First-principles data

Calculations on orthorhombic Bi2Se3 [No. 62] with DFT (PBEsol) (remark: doubtful) yield a hole eff. mass (directional harmonic avg.) of 0.306 m_e. Experimentally, Bi2Se3 (R-3m) has a hole mass of 0.12 m_e.
With WC, we obtain for Cs2Sb2TeSe3 [P1] (remark: doubtful) a hole eff. mass (directional harmonic avg.) of 2.355 m_e.
Calculations on tetragonal lanthanum yttrium scandium oxide LaYSc2O6 [No. 123] with vdW-DF-cx yield a hole eff. mass (directional harmonic avg.) of 0.716 m_e.
With DFT (PBEsol), we obtain for trigonal Cd2Zn4S5Se [No. 156] a hole eff. mass (directional harmonic avg.) of 0.387 m_e.
With optB88-vdW, we obtain for Sn6H14O5 [C2] (at 3 GPa) a hole eff. mass (directional harmonic avg.) of 1.191 m_e.
With WC, we obtain for Sc3AlO6 [R3] (remark: doubtful) a hole eff. mass (directional harmonic avg.) of 1.425 m_e.
Calculations on YHCl2 [P63/mmc] (+1% uniaxial strain along [1-100], other dimensions held) with DFT-LDA yield a hole eff. mass (directional harmonic avg.) of 1.705 m_e.
Calculations on monoclinic Ag2In2S3Te [No. 5] with AM05 yield a hole eff. mass (directional harmonic avg.) of 0.169 m_e.
Calculations on monoclinic zirconium molybdenum tungsten oxide ZrMoWO8 [No. 8] (+1.5% uniaxial strain along [010]) with DFT-LDA (remark: doubtful) yield a hole eff. mass (directional harmonic avg.) of 1.918 m_e.
Calculations on BiGaSeO6 [P312] with DFT (PBEsol) yield a hole eff. mass (directional harmonic avg.) of 0.578 m_e, a polycrystalline shear modulus in the Voigt-Reuss-Hill approximation of 67.78 GPa, a VRH Young's modulus of 176.9 GPa, an elastic tensor component C11 of 277.8 GPa, an elastic tensor component C12 of 132.3 GPa and an elastic tensor component C13 of 95.04 GPa.
Calculations on tetragonal strontium zirconium nitride SrZrN2 [No. 122] (at 1.5 GPa) with r2SCAN meta-GGA yield a hole eff. mass (directional harmonic avg.) of 1.117 m_e.
With r2SCAN meta-GGA, we obtain for Ge6SnSi3C6 [Pm] (+2% biaxial strain in the (001) plane, other dimensions held) a hole eff. mass (directional harmonic avg.) of 0.400 m_e and an average in-plane stress (tensile positive) of 6.988 GPa.
With SCAN, we obtain for orthorhombic Rb3SbO4 [No. 44] a hole eff. mass (directional harmonic avg.) of 3.830 m_e.
With r2SCAN meta-GGA, we obtain for InPbIO6 [P312] a hole eff. mass (directional harmonic avg.) of 0.684 m_e, a polycrystalline shear modulus in the Voigt-Reuss-Hill approximation of 37.34 GPa, a VRH Young's modulus of 99.05 GPa, an elastic tensor component C11 of 196.2 GPa and an elastic tensor component C12 of 115.2 GPa.
Calculations on orthorhombic Au2ZnSiSe4 [No. 31] with DFT (PBEsol) (remark: doubtful) yield a hole eff. mass (directional harmonic avg.) of 0.600 m_e.
Calculations on zinc-blende CdSe [No. 216] (+2.4% biaxial strain in the (110) plane, other dimensions held) with DFT (PBEsol) yield a hole eff. mass (directional harmonic avg.) of 0.116 m_e, a strain energy of 10.73 meV atom⁻¹ and an average in-plane stress (tensile positive) of 2.580 GPa. As measured, unstrained CdSe (P63mc) has a hole mass of 0.6 m_e (density-of-states).
Calculations on cubic calcium scandium tantalum oxide Ca2ScTaO6 [No. 225] with WC yield a hole eff. mass (directional harmonic avg.) of 1.274 m_e.
With r2SCAN meta-GGA, we obtain for monoclinic Mg2Zn4Se5Te [No. 8] (+2% biaxial strain in the (100) plane) a hole eff. mass (directional harmonic avg.) of 0.385 m_e, a strain energy of 6.394 meV atom⁻¹ and an average in-plane stress (tensile positive) of 2.065 GPa.
Calculations on RbLiH2Br2Cl2 [P1] with r2SCAN meta-GGA yield a hole eff. mass (directional harmonic avg.) of 1.537 m_e and a ΔE relative to the C2 ordered structure (67% unlike pairs) of 3.382 meV atom⁻¹.
With optB88-vdW, we obtain for triclinic C6H10Cl4N4Pd [No. 2] (remark: doubtful) a hole eff. mass (directional harmonic avg.) of 4.978 m_e.
With rMS-RPBEl, we obtain for Al2TeS4 [C2/m] (+3% shear strain between [010] and [100]) a hole eff. mass (directional harmonic avg.) of 1.040 m_e.
With SCAN, we obtain for rhombohedral RbBrF2 [No. 166] (on the lattice of CsBrF2) (remark: doubtful: it relaxed to a cell whose proportions differ from the given one's by over 8%) a hole eff. mass (directional harmonic avg.) of 4.023 m_e.
Calculations on tetragonal beryllium gallium telluride BeGa2Te4 [No. 82] (-1% biaxial strain in the (001) plane) with DFT (PBEsol) yield a hole eff. mass (directional harmonic avg.) of 0.212 m_e, a strain energy of 1.445 meV atom⁻¹ and an average in-plane stress (tensile positive) of -0.747 GPa.
With mBEEF, we obtain for tetragonal Pb4GeS5 [No. 79] a hole eff. mass (directional harmonic avg.) of 0.225 m_e.